{"formula": "hafnon (hafnium orthosilicate)", "case": "P dopant on a Si site (P(Si)), charge -2, spin 1/2, about C1 symmetry, nucleus: O with 1 Si at 1.67 Å and 2 Hf at 2.10 to 2.12 Å, 2.72 Å from the atom with the most spin", "xc": "r2SCAN on HSE06 geometries", "remark": "this charge is never the stable one; in a test radical the isotropic part was over 25% off the all-electron value", "isotropic ¹⁷O hyperfine coupling a [MHz]": -17.1, "axial ¹⁷O hyperfine coupling b (A∥ = a + 2b) [MHz]": -1.87}
{"formula": "zinc blende boron monoarsenide", "case": "O dopant on an As site (O(As))", "xc": "r²SCAN", "distance from the O atom to its nearest neighbour, B (charge +1) [Å]": 1.47, "displacement of the O atom from the lattice site (charge +1) [Å]": 0.58}
{"formula": "CH3C(CH2)N adsorbed on Si-terminated hexagonal MoSi2(10-11)", "xc": "RPBE//rev-vdW-DF2", "remark": "the same calculation in rev-vdW-DF2 missed its lab check", "formation energy (against CH4(g), NH3(g) and H2(g)) [eV]": 3.44}
{"formula": "α-cristobalite SiO2(101) surface with 4.9 single silanol groups per nm²", "case": "C atom (in C4H9Cl2HfO; bonded to 3 H and C; one of 3 alike) of the adsorbed product of the step O-HfCl3* + tBuOH → O-HfCl2(OtBu)* + HCl (earlier: HfCl4 binds at O-H and loses Cl as HCl), coverage 0.61 per nm²", "xc": "HSE06 ΔSCF on r2SCAN+rVV10 geometries", "remark": "not checked against measurements; the product may have lower forms", "core-level C 1s binding-energy shift (relative to C bonded to 3 H and C in gaseous tBuOH) [eV]": -0.29}
{"formula": "bare TiN(100) surface", "case": "MoO2Br2 adsorbed on a full inhibitor layer of aniline (bound by aniline → C6H6N* + ½ H2; 4.5 per nm²), less one molecule per cell,, 1.78 nm² cell", "xc": "r2SCAN+rVV10", "shortest distance from the molecule's Mo to the surface's N [Å]": 2.11, "shortest distance from the molecule's O to the surface's Ti [Å]": 1.85, "height of the precursor's Mo above the undisturbed layer's top heavy atom [Å]": -3.6, "net Bader charge of the adsorbed molecule [e]": -1.24}
{"formula": "CH3NHCHCH* → CH3NCHCH* + H* on Co/Si-terminated CoSi(100)", "xc": "RPBE//rev-vdW-DF2", "remark": "not checked against measurements", "reaction energy (each species adsorbed separately) [eV]": 0.16}
{"formula": "Si(110) surface with its remaining dangling bonds terminated by H", "case": "reaction SiH2Cl2(g) → SiHCl2* + H* (dissociative adsorption) at two bonded surface atoms (bare Ge and bare Ge), 1.25 nm² cell", "xc": "transition-state theory on HSE06-D3(BJ)//r2SCAN+rVV10 with a ωB97M-V cluster correction", "remark": "r2SCAN+rVV10 missed its lab check on barriers", "log10 of the rate of crossing the barrier in s⁻¹ (from the gas at 1 Torr, per free site, 400 °C)": -1.8, "log10 of the rate of crossing the barrier in s⁻¹ (from the gas at 1 Torr, per free site, 600 °C)": -1.1, "log10 of the rate of crossing the barrier in s⁻¹ (from the gas at 1 Torr, per free site, 800 °C)": -0.6, "log10 of the rate of crossing the barrier in s⁻¹ (from the gas at 1 Torr, per free site, 1000 °C)": -0.3, "log10 of the rate constant of crossing the barrier in s⁻¹ (from the adsorbed state, 400 °C)": 5.8, "log10 of the rate constant of crossing the barrier in s⁻¹ (from the adsorbed state, 600 °C)": 7.1}
{"formula": "amorphous In-Ga-Zn-O (In:Ga:Zn = 1:1:2)", "case": "In atom (neighbours O at 2.09, 2.15, 2.18, 2.25 and 2.28 Å; nearest metal Zn at 2.80 Å; 2.13 Å from the defect) at an O vacancy (charge +1; the missing O was bonded to 1 In, 1 Ga and 2 Zn; nearest metals Ga at 1.9 Å, Zn at 1.9 Å, In at 2.1 Å, Zn at 2.4 Å and In at 3.3 Å)", "xc": "HSE06 on r2SCAN geometries", "remark": "a learned potential made the glass; it may ionize in a larger cell; this form is never the stable one in HSE06", "net s spin on the atom (in its PAW sphere) [electrons]": 0.008, "net p spin on the atom (in its PAW sphere) [electrons]": 0.012, "net d spin on the atom (in its PAW sphere) [electrons]": 0.007}
{"formula": "freestanding (100)-oriented cubic fluorite CeO2 (Fm-3m) film 6 cation layers thick", "case": "bare", "xc": "r2SCAN+rVV10", "remark": "not checked against measurements", "mean bond length in cation layer 1 (counted from the surface, mean of both faces) [Å]": 2.245, "mean bond length in cation layer 2 (counted from the surface, mean of both faces) [Å]": 2.336, "mean bond length in cation layer 3 (counted from the surface, mean of both faces) [Å]": 2.345}
{"formula": "In-Ga-O in the amorphous phase (In:Ga at. ratio 1:1)", "case": "O atom (bonded to 2 In and 2 Ga; 2.72 Å from the defect) at an O vacancy holding two H (charge 0; as two H on metals; the missing O was bonded to 1 In and 2 Ga; nearest metals Ga at 1.9 Å, Ga at 2.0 Å, In at 2.2 Å, In at 3.2 Å and Ga at 3.2 Å)", "xc": "LAK on r2SCAN geometries", "remark": "such values missed their lab check; a learned potential made the glass", "quadrupole coupling C_Q of ¹⁷O [MHz]": -1.67}
{"formula": "coherently strained Os on Nb(100)", "xc": "r2SCAN+rVV10", "remark": "this method missed its lab check on wetting", "energy per atom to add monolayer 1 from the unstrained bulk metal (negative if it wets) [eV]": -0.02, "energy per atom to add monolayer 2 from the unstrained bulk metal [eV]": 1.08, "energy per atom to add monolayer 3 from the unstrained bulk metal [eV]": 0.99, "change in surface energy from the first monolayer, against the bulk metal [J/m²]": -0.02, "binding energy per atom of the first monolayer against free atoms (positive if bound) [eV]": 8.58, "energy per atom to bury the first monolayer under the substrate's top layer [eV]": -0.22}
{"formula": "gas-phase dissociative electron attachment e⁻ + PGMEA → CH3OCH2CH(O)CH3⁻ + CH3CO", "case": "parent molecule: 1-methoxy-2-propyl acetate", "xc": "ωB97M-V//ωB97X-D3(BJ)", "remark": "not checked against measurements", "thermochemical threshold energy at 0 K [eV]": 2.31}
{"formula": "InGaZnO4 (R3m) with Ca on 25% of the Zn sites (3.1×10²¹ cm⁻³)", "case": "crystal with Ga and Zn in separate layers, periodic array of neutral dopants, at the undoped r2SCAN lattice, no spin-orbit coupling", "xc": "r²SCAN", "remark": "not checked against measurements", "number of free carriers per dopant in the host's bands": 0.00}
{"formula": "amorphous In-Ga-Zn-O (In:Ga:Zn = 1:3:6)", "case": "Zn atom (bonded to 4 O; 2.79 Å from the defect) at interstitial H (charge -1; as a hydroxyl; nearest metals Zn at 2.5 Å, Zn at 2.5 Å, Zn at 2.6 Å, Zn at 2.8 Å and Zn at 3.0 Å)", "xc": "LAK on r2SCAN geometries", "remark": "such values missed their lab check; a learned potential made the glass; it may ionize in a larger cell; metals trap two of the electrons, and in HSE06 such forms are almost never as stable as charge +1", "quadrupole coupling C_Q of ⁶⁷Zn [MHz]": 34.3}
{"formula": "CHCHCH* → CHCHC* + H* on Rh(211)", "xc": "r2SCAN+rVV10//rev-vdW-DF2", "remark": "not checked against measurements; the slab's lower magnetic state isn't used", "reaction energy (each species adsorbed separately) [eV]": -0.59}
{"formula": "amorphous Ga2O3 with one added Al atom", "case": "charge +1, mean over cells", "xc": "DD-PBE0 on r2SCAN geometries", "remark": "not checked against measurements; a learned potential made the glass; charge or spin leaves the guest in some cells; an electronic state is unsure; a lower path may be missing", "barrier to migrate 10 Å from its lowest site [eV]": 3.76}
{"formula": "amorphous In-Ga-Zn oxide (In:Ga:Zn = 2:3:1)", "case": "Ga atom (bonded to 4 O; 3.03 Å from the defect) at interstitial H (charge +1; as a hydroxyl; nearest metals Ga at 2.6 Å, In at 2.6 Å, Ga at 2.7 Å, In at 2.8 Å and In at 3.0 Å)", "xc": "HSE06 on r2SCAN geometries", "remark": "such values missed their lab check; a learned potential made the glass", "quadrupole coupling C_Q of ⁷¹Ga [MHz]": 12.7}
{"formula": "N on O's site in amorphous In-Ga oxide (In:Ga = 3:1)", "case": "at an O site originally bonded to Ga at 1.85 Å, In at 2.17 Å, In at 2.31 Å, In at 2.32 Å, Fermi level at the conduction band minimum, against ½N2 and ½O2", "xc": "DD-PBE0", "remark": "a learned potential made the glass; not checked against measurements, and a related check on crystals missed; one site in one model", "formation energy (charge -1) [eV]": 3.53}
{"formula": "cyclo[CH(SiCl2)CHCHCHCH]* + * → cyclo[CH(SiCl)CHCHCHCH]* + Cl* on CoSi2(110) (Co/Si-terminated)", "xc": "harmonic transition-state theory on rev-vdW-DF2", "remark": "this method missed its lab check on barriers", "log10 of the forward rate constant in s⁻¹ (200 °C)": 9.6, "log10 of the forward rate constant in s⁻¹ (300 °C)": 10.3, "log10 of the forward rate constant in s⁻¹ (400 °C)": 10.8, "log10 of the backward rate constant in s⁻¹ (300 °C, per site at unit coverages)": 12.2}
{"formula": "hcp Ru(10-10) with a flat, clean surface", "case": "cut with its top layer 0.78 Å above the next, primitive surface cell", "xc": "r2SCAN + Boltzmann transport", "remark": "this method missed its lab check", "diffuseness 1 - p of electron scattering (share of drift momentum lost, 0 if specular)": 0.440, "added resistivity times thickness per surface of a thick film (averaged over current directions) [μΩ cm nm]": 2.98, "added resistivity times thickness per surface of a thick film (current along [1-210]) [μΩ cm nm]": 3.23, "added resistivity times thickness per surface of a thick film (current along [0001]) [μΩ cm nm]": 2.73, "diffuseness 1 - p of electron scattering (share of drift momentum lost, 0 if specular) (before relaxation)": 0.380, "added resistivity times thickness per surface of a thick film (if it were fully diffuse) [μΩ cm nm]": 6.76}
{"formula": "InN", "sg": "P63mc", "case": "P on N's site at the I2 stacking fault on (0001), charge 0", "xc": "PBEsol on r2SCAN geometries", "remark": "not checked against measurements", "segregation energy (on the site nearest the fault plane, negative if bound) [eV]": -0.104}
{"formula": "single O atom inserted into amorphous W2N", "case": "in one cell, at the most stable site, with nearby atoms W 2.00, W 2.06, W 2.10, W 2.11 Å away, without zero-point energy", "xc": "PBEsol on rescaled r2SCAN geometries", "remark": "not checked against measurements; a cell of the glass isn't fully settled; a learned potential made the glass", "solution energy at the most stable site (per atom, from triplet O2 gas) [eV]": -3.02}
{"formula": "cobalt metal", "sg": "P63/mmc", "case": "(11-28) face, unreconstructed, vicinal to (0001)", "experiment": "Co (hcp, P63/mmc): work function = 5 eV", "xc": "r2SCAN+rVV10 on rescaled PBEsol geometries", "remark": "not checked against measurements", "work function [eV]": 4.5}
{"formula": "a-HfO2/a-In3GaZn2O8 stack", "case": "In atom (bonded to 5 O at 2.09 to 2.18 Å; 1.5 Å into the amorphous In3GaZn2O8 from the interface) in a stack", "xc": "HSE06 ΔSCF", "remark": "atoms' shifts narrowly missed their lab check; one small model of the interface", "core-level In 3d binding-energy shift (relative to the mean line inside the amorphous In3GaZn2O8) [eV]": 0.02}
{"formula": "gas-phase reaction SiMe3(SiCl3) → SiMe3 + SiCl3", "xc": "a collision-limit estimate on PBE0-D3(BJ)", "remark": "not checked against measurements", "log10 of an upper bound on the high-pressure rate constant in s⁻¹ (200 °C)": -17.5, "log10 of an upper bound on the high-pressure rate constant in s⁻¹ (300 °C)": -11.0, "log10 of an upper bound on the high-pressure rate constant in s⁻¹ (400 °C)": -6.5}
{"formula": "hydroxylated β-Ga2O3(010), with 5.8 terminal OH and 5.8 bridging OH per nm²", "case": "reaction O-GaMe2* → O-Ga(CH2)* + CH4 (hydrogen transfer between ligands; following O-H* + GaMe3 → O-GaMe2* + CH4; the grafted Ga is bonded to one O and one OH of the surface), 1.37 nm² cell", "xc": "HSE06-D3(BJ)//r2SCAN+rVV10", "remark": "not checked against measurements; a lower path may exist; other bonds change too", "activation barrier [eV]": 2.86, "reverse barrier (from the adsorbed products) [eV]": 2.72}
{"formula": "zinc blende GaN with Be on 18.8% of the cation sites and compensating vacancies on 6.25% of the N sites", "case": "stress-free, one quasi-random Ga39Be9N45 cell", "xc": "DFT-LDA", "remark": "the same calculation in HSE06 missed its lab check", "calculated band gap (counting any defect levels) [eV]": 1.2}
{"formula": "monoclinic P21/c polymorph of HfO2 doped with strontium (6.25% of metal sites, each cation plane normal to the polar phase's b axis filled before the adjacent one is started) and compensated by oxygen vacancies (3.12% of oxygen sites)", "case": "stress-free, Hf30Sr2O62 cell", "xc": "r²SCAN", "remark": "not checked against measurements", "energy relative to the polar Pca21 phase [meV per formula unit]": -36.8}
{"formula": "aqueous conversion of [B(C2O4)(OH)(H2O)] (tetrahedral, singlet, ligand bound by 2 carboxyl O) to [B(C2HO4)(OH)2] (trigonal planar, singlet, ligand bound by 1 carboxyl O, protonated at carboxyl O)", "case": "balanced by liquid water; ligand, in any protonation state: oxalate", "xc": "ωB97M-V/SMD//B3LYP-D4 with no outer waters", "remark": "not checked against measurements", "standard Gibbs energy change at 25 °C [kJ/mol]": 11.2}
{"formula": "tungstenite (tungsten disulphide)", "sg": "P63/mmc", "case": "N–N defect pair (N(S)–N(S)), 2H polytype, at the measured lattice, charge 0", "xc": "r²SCAN", "Bader charge of W (one atom 1.3 Å from the defect's centre) [e]": 1.70, "Bader charge of W (mean over 2 atoms 2.6 Å from the defect's centre) [e]": 1.53, "Bader charge of S (mean over 2 atoms 2.7 Å from the defect's centre) [e]": -0.69, "Bader charge of S (mean over 2 atoms 3.1 Å from the defect's centre) [e]": -0.67, "Bader charge of W (mean over 2 atoms 3.3 Å from the defect's centre) [e]": 1.54, "Bader charge of S (one atom 3.7 Å from the defect's centre) [e]": -0.70}
{"formula": "amorphous Si3N4 surface with 4.3 NH2 nm⁻² and 4.3 NH nm⁻²", "case": "reaction Ru(tmm)(CO)3 → Ru(tmm)(CO)2* + CO (Ru(tmm)(CO)3 = tricarbonyl(trimethylenemethane)ruthenium) at a full inhibitor layer of butyltrihydroxysilane (bound by Si(nBu)(OH)3 + NH2* → SiC4H11O3* + NH3; 3.4 per nm²), less one molecule per cell,, 1.16 nm² cell, gas at 10 Pa", "xc": "transition-state theory on ωB97M-V//r2SCAN+rVV10", "remark": "not checked against measurements; its edge-sharing tetrahedra may be unusually reactive; one patch of a glass that a learned potential made; the reference layer relaxed to a lower form; the slab has a lower form; with estimated vibrations", "log10 of the rate constant of the reaction from the adsorbed state in s⁻¹ (250 °C)": -5.6}
{"formula": "gas-phase dissociative electron attachment e⁻ + ZrCp(NH2) → ZrCp⁻ + NH2", "xc": "ωB97M-V//ωB97X-D3(BJ)", "remark": "not checked against measurements; spin-contaminated", "thermochemical threshold energy at 0 K [eV]": 3.78}